Computed values

According to PBEsol, a neutral Al-on-Sb antisite in Al3As2Sb (I-4m2) (30-atom cell, from the pure elements) has an energy of formation of 2.5 eV.

At the PBEsol level, Ge_Si× in ordered CoGe₀.₂₅Si₀.₇₅ (R3) (32-atom cell, from the pure elements) shows an energy of formation of 0.9 eV.

According to PBEsol, Gaᵢ× in AuCu3-type LuGa₃ (32-atom cell, Lu-rich) has an energy of formation of 1.8 eV.

According to PBEsol, a neutral Na vacancy in NaZnAs (P4/nmm) (24-atom cell, from the pure elements) (remark: doubtful) has an energy of formation of 1.3 eV.

At the r2SCAN level, V_O× in CsOs₂O₆ (I4₁/amd) (36-atom cell, from the pure elements) shows an energy of formation of 3.1 eV.

According to PBEsol, V_Mn× in CaMnSi (P4/nmm) (24-atom cell, from the pure elements) has an energy of formation of 1.4 eV.

At the PBE level, a neutral Si vacancy (site 1 of 2) in Ge3Si3N8 (C2) (28-atom cell, from the pure elements) shows an energy of formation of 9.8 eV.

According to LDA, V_In× (site 2 of 4) in ordered In₀.₈Ga₀.₂As (Cm) (30-atom cell, from the pure elements) (remark: doubtful: it includes the strain energy of another functional's geometry) has an energy of formation of 3.4 eV.

According to SevenNet-l3i5+D3(BJ) (machine-learned potential), Oᵢ× in BiSb₃Se₆ (Cm) (30-atom cell, from the pure elements) has an energy of formation of -0.6 eV.

According to LDA, V_Zn× in ordered Mg₀.₆Zn₀.₄O (R3̄m) (40-atom cell, from the pure elements) (remark: doubtful: it includes the strain energy of another functional's geometry) has an energy of formation of 6.4 eV.

At the LDA level, V_Mn× in MnSe (manganese selenide) (R3̄m) (28-atom cell, Se-rich) (remark: doubtful: it includes the strain energy of another functional's geometry) shows an energy of formation of -0.1 eV.

According to PBEsol+D3, V_P× in K₄ZnP₂ (R3̄m) (28-atom cell, from the pure elements) (remark: doubtful: it includes the strain energy of another functional's geometry) has an energy of formation of 2.8 eV.

At the MACE-MPA-0 (machine-learned potential) level, V_Ga× (site 4 of 4) in Ga₂AlN₃ (P3m1) (48-atom cell, from the pure elements) shows an energy of formation of 6.1 eV.

According to LDA, V_P× (site 5 of 7) in InAl₆P₇ (Cm) (42-atom cell, from the pure elements) (remark: doubtful: it includes the strain energy of another functional's geometry) has an energy of formation of 4.4 eV.

At the PBE level, Li_Na× in ordered Na₀.₅Li₀.₅Ba₀.₇₅Sr₀.₂₅H₃ (P4̄m2) (40-atom cell, from the pure elements) shows an energy of formation of -0.9 eV.

At the PBEsol level, Sb_Ni× in NiSbSe₄ (P2/m) (24-atom cell, from the pure elements) shows an energy of formation of 0.8 eV.

According to PBEsol, Oᵢ× in GaAlO₃ (Cm) (30-atom cell, from the pure elements) has an energy of formation of 1.9 eV.

According to PET-OMAD-S (machine-learned potential), Cuᵢ× in Al₂Cu (P3̄m1) (27-atom cell, Cu-rich) has an energy of formation of 1.5 eV.

At the PBEsol level, V_Ti× in ordered Hf₀.₅Ti₀.₅B₂ (P6/mmm) (24-atom cell, from the pure elements) shows an energy of formation of 6.0 eV.

According to MACE-MPA-0 (machine-learned potential), V_Be× (site 2 of 3) in Be₁₂Pt (I4/mmm) (52-atom cell, Pt-rich) has an energy of formation of 0.5 eV.

According to PET-OMat-S (machine-learned potential), V_Hg× in HgAlInS₂Se₂ (C2) (35-atom cell, from the pure elements) has an energy of formation of 2.4 eV.

According to r2SCAN, V_Ti× in BaTiO₃ (BTO) (Pm) (30-atom cell, from the pure elements) (remark: doubtful: it includes the strain energy of another functional's geometry) has an energy of formation of 15.3 eV.

According to PET-OMat-S (machine-learned potential), V_S× in Ta₅AuS (F4̄3m) (28-atom cell, from the pure elements) has an energy of formation of 2.4 eV.

At the PBE level, V_O× (site 3 of 4) in TaNbO₅ (P2₁/m) (28-atom cell, from the pure elements) shows an energy of formation of 5.6 eV.